First-principles data

## SrDy3Mn4Si4 (space group P4mm, #99)
DFT (r2SCAN) results
remark: 4f moments left out
largest atomic moment: 3.58 μB
magnetisation: 0.00 T
size of the spin polarisation at Fermi level: 0.00 %
lead of parallel spins over the best other order: -175 meV per magnetic atom

## Al3CrO6 (space group R3, #146)
r2SCAN+U results
largest atomic moment: 2.42 μB
magnetisation: 0.00 T
lead of parallel spins over the best other order: -2 meV per magnetic atom

## Mg2V3O8 (space group P63mc, #186)
r2SCAN+U results
remark: the magnetic order is undecided
largest atomic moment: 0.81 μB
magnetisation: 0.26 T
lead of parallel spins over the best other order: 0.0 meV per magnetic atom

## B35 CoSn
DFT (r2SCAN) results
largest atomic moment: 1.13 μB
magnetisation: 0.00 T
size of the spin polarisation at Fermi level: 0.00 %
lead of parallel spins over the best other order: -32 meV per magnetic atom

## Ti6GaSb (space group Amm2, #38)
DFT (r2SCAN) results
largest atomic moment: 0.92 μB
magnetisation: 0.00 T
size of the spin polarisation at Fermi level: 0.00 %
lead of parallel spins over the best other order: -20 meV per magnetic atom

## Sc6NiTe2 (space group P-62m, #189)
r2SCAN+rVV10 results
largest atomic moment: 0.06 μB
magnetisation: 0.04 T
size of the spin polarisation at Fermi level: 19 %

## Cu3O2(BO3) (space group P21/c)
r2SCAN+U results
largest atomic moment: 0.67 μB
magnetisation: 0.00 T
lead of parallel spins over the best other order: -9 meV per magnetic atom

## LaCrSe3 (space group Pnma, #62)
DFT (r2SCAN) results
largest atomic moment: 2.94 μB
magnetisation: 0.00 T
lead of parallel spins over the best other order: -2 meV per magnetic atom